1. diamond cubic Si, nearest-neighbor H_i–Bi_Si pair, charge 0, C3v symmetry, local vibrational mode: the highest of 2, mainly a stretch of Si-H: PBEsol at r2SCAN's lattice harmonic frequency calculated in the 64-atom host supercell with one k-point 1665 cm-1
2. alpha-cristobalite SiO2 (101) surface carrying 4.9 × 10¹⁴ NH2/cm², band of the twist of NH2 bonded to Hf and Si (mixed with the rock of NH2 bonded to Hf and Si; one mode per cell) at the reacting site after the step N-H* + Hf(NEtMe)4 → N-Hf(NEtMe)3* + HNEtMe, 1.6 nm² cell: rev-vdW-DF2 (remark: such values missed their lab check in r2SCAN+rVV10; one of several forms of this termination; the product may have lower forms) harmonic wavenumber 1021 cm-1